Calculations on BiSe2 (space group C2/m) with PBE+D3(BJ) yield a closest interatomic contact involving bismuth of 2.771 angstrom.